r2SCAN meta-GGA gives cleavage through a sheet of Mg on Cu sites in the (111) plane of Cu [Fm-3m] (4.52 Mg per nm² or 1 per 4 primitive cells of the plane, neutral cell, cut between atomic planes 2.06 Å apart) a rigid separation energy (at a rigid opening of 0.25 Å) of 0.253 J/m², a rigid separation energy (at a rigid opening of 0.45 Å) of 0.635 J/m², a rigid separation energy (at a rigid opening of 0.5 Å) of 0.736 J/m², a rigid separation energy (at a rigid opening of 0.65 Å) of 1.038 J/m², a rigid separation energy (at a rigid opening of 0.9 Å) of 1.495 J/m² and a rigid separation energy (at a rigid opening of 1.4 Å) of 2.152 J/m².
GGA-PBEsol gives cleavage fracture on a (0001) plane decorated with Cu_Co substitutional defects in cobalt [P6_3/mmc, hexagonal] (Γ_Cu = 4.78 nm⁻² (1 per 4 primitive 2D cells), cell charge q = 0, cleaved between atomic planes spaced by 1.98 Å) a rigid separation energy (at a rigid opening of 0.25 Å) of 0.421 J/m², a rigid separation energy (at a rigid opening of 0.45 Å) of 1.058 J/m², a rigid separation energy (at a rigid opening of 0.53 Å) of 1.335 J/m², a rigid separation energy (at a rigid opening of 0.65 Å) of 1.748 J/m², a rigid separation energy (at a rigid opening of 0.9 Å) of 2.540 J/m² and a rigid separation energy (at a rigid opening of 1.4 Å) of 3.681 J/m².